Formula & Symmetry & System & Theory & Remark & Result \\
\hline
SnBr2 & P63/m & (0001) surface, 8.8 Å film & DFT (r2SCAN) & - & surface energy σ 0.1 J/m^2 \\
monoclinic Ti8ZnSb2 & C2/m & (110) facet, 7.8 Å thick film & DFT (LDA) & doubtful: it includes the strain energy of another functional's geometry & surface energy σ 1.9 J/m^2 \\
tetragonal TaRh2Zn & I4/mmm & (100) facet, 10.2 Å thick film & BLYP & - & electronic DOS in a window of about ±0.2 eV centered on the Fermi energy 0.739 states/eV per atom \\
HfSnPt2S8 & P1 & - & LC-ωPBE & - & calculated widest band gap in the vicinity of the Fermi level 6.105 eV; calculated HOMO-LUMO gap 6.105 eV \\
monoclinic Zn2CdHgTe2Se2 & C2 & - & DFT (PBEsol) & - & CBM effective mass 0.04 mₑ \\
monoclinic CuGeO3 (copper germanate) & P21/c & (010) facet, 10.1 Å thick film & r²SCAN+D3(BJ) & - & valence band maximum below the vacuum level 6.9 eV \\
triclinic Ag3Cu4 & P1 & - & DFT (r2SCAN) & - & electronic DOS in a window of about ±0.4 eV centered on the Fermi energy 0.278 states/eV per atom \\
orthorhombic Ta4W3Mo & Pmmm & Nb_Ta (next to 4 Mo and 4 W), 1 out of 16 & SevenNet-0 (machine-learned potential) & - & ΔE_sub 0.1 eV \\
orthorhombic HfTi3Ru2 & Amm2 & - & DFT (r2SCAN) & - & D_calc 9.051 g/cc; ⟨d_NN⟩ 2.672 Å; unit-cell parameter a 4.416 Å; length of lattice vector b 4.414 Å; unit-cell edge length c 9.869 Å; mean Hf–neighbor distance (14 nearest neighbors) 2.954 Å \\
Mn3Pd4Zn & I4/mmm & neutral Pd vacancy, 32-atom cell & N12 & - & electronic DOS in a window of about ±0.4 eV centered on the Fermi energy 0.508 states/eV per atom; spin polarisation in the vicinity of the Fermi level 1.63 %; total magnetization of the cell 0.110 μB; max. atomic spin moment m_s 3.811 μB \\
orthorhombic Na4Ag2PSb & Amm2 & V_Sb^0, pure-element reservoirs, 32-atom supercell & DFT (r2SCAN) & - & defect formation enthalpy ΔH_f 2.8 eV \\
SrRuP & P4/nmm & - & MS1 & - & calculated band gap 0.0 eV \\